crystal & symmetry & case & functional & remark & result \\
\hline
InGa$_{5}$N$_{3}$As$_{3}$ & P3m1, trigonal & point defect Si$_\text{N}$ (site 1 of 3), substituted fraction x = 1/12 & revPBE0 & doubtful & total spin moment m$_{s}$ of the cell 0.500 μB; max. atomic spin moment m$_{s}$ 0.072 μB \\
BaTl$_{2}$S$_{2}$ & R$\bar{3}$m, rhombohedral & point defect Zn$_\text{Tl}$, substituted fraction x = 1/14 & BEEF-vdW & - & total spin moment m$_{s}$ of the cell 0.999 μB; max. atomic spin moment m$_{s}$ 0.103 μB \\
kesterite ZnCu2GeS4 & I-4, tetragonal & Pd-on-Cu substitution (Pd_Cu) (site 1 of 2), substituted fraction x = 1/8 & DFT (r2SCAN) & doubtful & total spin moment m$_{s}$ of the cell 0.406 μB; max. atomic spin moment m$_{s}$ 0.193 μB \\
Na2SrPbCl6 & R3 & neutral Na-on-Sr antisite, 40-atom cell & r²SCAN+rVV10 & - & total spin moment m$_{s}$ of the cell 1 μB; max. atomic spin moment m$_{s}$ 0.078 μB \\
GaAl$_{3}$P$_{2}$As$_{2}$ & Amm2, orthorhombic & neutral point defect P$_\text{Ga}$, calculated in a cell of 32 atoms & B1WC & doubtful & total spin moment m$_{s}$ of the cell 0.500 μB; max. atomic spin moment m$_{s}$ 0.048 μB \\
CuGaTi$_{2}$O$_{6}$ & R3, rhombohedral & point defect Mn$_\text{Cu}$, substituted fraction x = 1/4 & DFT (r2SCAN) & - & total spin moment m$_{s}$ of the cell 4 μB; max. atomic spin moment m$_{s}$ 4.434 μB \\
In2Ga2SSe3 & P3m1 & neutral Ga vacancy (site 2 of 4), 48-atom cell & HISS & doubtful & total spin moment m$_{s}$ of the cell 0.500 μB; max. atomic spin moment m$_{s}$ 0.047 μB \\
MgCo6GaC2 & Fm-3m & neutral Co-on-Mg antisite, 40-atom cell & optB86b-vdW & doubtful & total spin moment m$_{s}$ of the cell 8.341 μB \\
hexagonal YInO$_{3}$ & P6$_{3}$cm, hexagonal & point defect Li$_\text{In}$, substituted fraction x = 1/6 & DFT (r2SCAN) & - & total spin moment m$_{s}$ of the cell 2 μB; max. atomic spin moment m$_{s}$ 0.639 μB \\
HfSe & I4$_{1}$md, tetragonal & point defect Bi$_\text{Hf}$, substituted fraction x = 1/18 & hybrid DFT (HSE06) & doubtful: a missing or small moment may come from starting with too little spin, or none & total spin moment m$_{s}$ of the cell 0.000 μB; max. atomic spin moment m$_{s}$ 0.000 μB \\
MgB$_{4}$ & Pnma, orthorhombic & point defect Cr$_\text{Mg}$, substituted fraction x = 1/8 & mBJ & - & total spin moment m$_{s}$ of the cell 4.074 μB; max. atomic spin moment m$_{s}$ 3.564 μB \\
AgAlS$_{2}$ & P3m1, trigonal & point defect Co$_\text{Ag}$, 11.1% Co doping & DFT-LDA & - & total spin moment m$_{s}$ of the cell 2 μB; max. atomic spin moment m$_{s}$ 1.602 μB \\
Na$_{2}$ThAg$_{2}$Se$_{4}$ & C2/m, monoclinic & point defect Cd$_\text{Na}$, substituted fraction x = 1/8 & DFT (r2SCAN) & - & total spin moment m$_{s}$ of the cell 0.926 μB; max. atomic spin moment m$_{s}$ 0.266 μB \\
Na$_{2}$Te$_{3}$Mo$_{3}$O$_{16}$ & C2, monoclinic & neutral point defect Na$_\text{i}$, calculated in a cell of 24 atoms & SCAN & - & total spin moment m$_{s}$ of the cell 1 μB; max. atomic spin moment m$_{s}$ 0.676 μB \\
LN-type ZnTiO$_{3}$ & - & point defect W$_\text{Ti}$, substituted fraction x = 1/8 & r²SCAN-L & - & total spin moment m$_{s}$ of the cell 2 μB; max. atomic spin moment m$_{s}$ 1.120 μB \\
InGa2Te3 & - & neutral Ga-on-Te antisite (site 6 of 6) in a sheet, 36-atom cell & DFT-LDA & doubtful & total spin moment m$_{s}$ of the cell 0.288 μB; max. atomic spin moment m$_{s}$ 0.022 μB \\
Ga5Al2PAs6 & I-4m2 & neutral P interstitial, 28-atom cell & DFT (PBEsol) & doubtful & total spin moment m$_{s}$ of the cell 0.363 μB; max. atomic spin moment m$_{s}$ 0.059 μB \\
Mg2FeH6 & Fm-3m & neutral H vacancy, 36-atom cell & DFT (r2SCAN) & - & total spin moment m$_{s}$ of the cell 1 μB; max. atomic spin moment m$_{s}$ 0.573 μB \\
Ga$_{6}$Te$_{5}$Se & - & point defect Hg$_\text{Ga}$ (site 2 of 6) in a sheet, substituted fraction x = 1/18 & r²SCAN+D3(BJ)-ATM & - & total spin moment m$_{s}$ of the cell 1 μB; max. atomic spin moment m$_{s}$ 0.127 μB \\
L12 FePt3 & Pm-3m & Hf substituting for Pt, 1 in 24 & BEEF-vdW & not the ground state; doubtful & total spin moment m$_{s}$ of the cell 32.19 μB \\
GeS$_{2}$ & P4$_{2}$/nmc, tetragonal & point defect Re$_\text{Ge}$, substituted fraction x = 1/8 & r²SCAN+D3(BJ) & doubtful: the moment doesn't fit the electron count, so bands are partly filled on this k-mesh & total spin moment m$_{s}$ of the cell 0.852 μB; max. atomic spin moment m$_{s}$ 0.413 μB \\
K3NaFeCl6 & R-3c & Rb substituting for K, 1 in 12 & sX-LDA & - & total spin moment m$_{s}$ of the cell 16 μB; max. atomic spin moment m$_{s}$ 3.807 μB \\
OsClBr3 & Cc & Nb substituting for Os, 1 in 6 & rVV10 & - & total spin moment m$_{s}$ of the cell 9 μB; max. atomic spin moment m$_{s}$ 1.181 μB \\
triclinic CaGe$_{2}$O$_{5}$ & - & point defect W$_\text{Ca}$, substituted fraction x = 1/4 & DFT (PBEsol) & doubtful: the moment doesn't fit the electron count, so bands are partly filled on this k-mesh & total spin moment m$_{s}$ of the cell 2.944 μB; max. atomic spin moment m$_{s}$ 1.450 μB \\